According to TPSS, Hf2SnSb3 (P-4m2) (+2.25% biaxial strain in the (100) plane, other dimensions held) has a density of states within about 0.2 eV of the Fermi energy of 0.407 states/eV per atom.

At the DFT (LDA) level, L12 TiNi₃ shows a density of states within about 0.2 eV of the Fermi energy of 0.458 states/eV per atom, an average Fermi velocity of 1.997 10⁵ m/s, a Hill shear modulus of 114.0 GPa, a Young's modulus (Voigt–Reuss–Hill average) of 294.5 GPa, an elastic stiffness constant C11 of 348.8 GPa and an elastic stiffness constant C12 of 179.8 GPa.

According to AM05+SOC, Co₃PdC (No. 221) has a density of states within about 0.2 eV of the Fermi energy of 1.412 states/eV per atom, a largest local spin magnetic moment μ_spin of 1.258 μB and a maximum on-site orbital magnetic moment (absolute value) of 0.070 μB.

According to DFT-HSE06, CrIr₃ (No. 221) (remark: doubtful) has a density of states within about 0.2 eV of the Fermi energy of 0.492 states/eV per atom, a spin polarization near EF of 41.28 % and a largest local spin magnetic moment μ_spin of 2.882 μB.

At the OFR2 level, LuCu₄In (No. 216) shows a density of states within about 0.2 eV of the Fermi energy of 0.108 states/eV per atom.

At the DFT (LDA) level, BaNiIn (No. 187) shows a density of states within about 0.2 eV of the Fermi energy of 0.839 states/eV per atom and an average Fermi velocity of 4.019 10⁵ m/s.

According to DFT (LDA), TiCr₂Mn (No. 216) has a density of states within about 0.2 eV of the Fermi energy of 0.627 states/eV per atom and an average Fermi velocity of 4.356 10⁵ m/s.

At the MS0 level, La2CP3 (Imm2) shows a density of states within about 0.2 eV of the Fermi energy of 0.372 states/eV per atom.

According to r2SCAN+D3(BJ), Pd₄S (No. 114) has a density of states within about 0.2 eV of the Fermi energy of 0.485 states/eV per atom.

According to r2SCAN+SOC, Lu₂Rh₂Sb (No. 71) has a density of states within about 0.2 eV of the Fermi energy of 0.373 states/eV per atom.

At the MS1 level, PtAl₄ (No. 139) shows a density of states within about 0.2 eV of the Fermi energy of 0.333 states/eV per atom.

According to DFT-HSE06, HfZnCuAl (No. 216) (remark: doubtful) has a density of states within about 0.2 eV of the Fermi energy of 0.275 states/eV per atom and an average Fermi velocity of 6.268 10⁵ m/s.

At the DFT-HSE06 level, Mg2HfRh4In (P4/mmm) (remark: doubtful: the average over energy may be far from the value at the Fermi level itself, and can even change the other way) shows a density of states within about 0.2 eV of the Fermi energy of 0.154 states/eV per atom.

At the DFT-HSE06 level, Ti₃WIr₂ (No. 123) shows a density of states within about 0.2 eV of the Fermi energy of 0.505 states/eV per atom.

According to r2SCAN+SOC, ordered La₃As₁.₅P₀.₅ (No. 8) has a density of states within about 0.2 eV of the Fermi energy of 0.734 states/eV per atom.

At the BLYP level, VCuGa₂ (No. 123) shows a density of states within about 0.2 eV of the Fermi energy of 0.403 states/eV per atom and an average Fermi velocity of 3.857 10⁵ m/s.